First-principles data

r²SCAN+U+rVV10 gives BrFMn (space group No. 11) an electron effective mass at 13° from the c axis of 0.45 mₑ and an electron mass transverse to that direction of 0.41 mₑ.
r²SCAN+rVV10 predicts that AtBa2C2 (space group No. 15) has a DOS(EF) (with SOC) of 0.54 per eV per atom.
r²SCAN gives LaBi2O6 (space group P-31m) a formation energy from the elements of -1.70 eV per atom.
r²SCAN gives Ti2CrPtN (space group P4/mmm) an ε1 at 633 nm of 6.9 and an Im(ε) at 633 nm of 20.
r²SCAN predicts that Ag4GaZn (space group No. 25) has a ρλ figure of merit along the worst transport axis of 14.0 ×10⁻¹⁶ Ω m².
r²SCAN gives AlCuLa2Se5 (space group No. 36) a dNN(Cu–Se) of 2.36 angstrom, a dNN(Al–Se) of 2.44 angstrom and a dNN(La–Se) of 3.05 angstrom.
HSE predicts that O7Rb3ScSi2 (space group No. 194) has a calculated band gap of 5.48 eV.
r²SCAN gives CuK4Np3O12 (space group No. 139) a calculated band gap of 0.69 eV.